Computed values

Within DFT (r2SCAN), YInSe2 (R-3m) is found to have a volume of 29 Å³/atom. Within optB86b-vdW, HfBrCl4 (P-1) is found to have a formation energy of -1.7 eV/atom. intermetallic SrMgCd2 (Fm-3m, #225) was studied in DFT (r2SCAN), where its volume equals 26 Å³/atom. Within at 0 K, r²SCAN, Li2GeTeO6 (R3) is found to have a largest clamped Pockels coefficient r of 0.48 pm/V, a largest clamped n³r of 3.2 pm/V and a clamped n³r over the permittivity along the field in the best direction of 0.31 pm/V.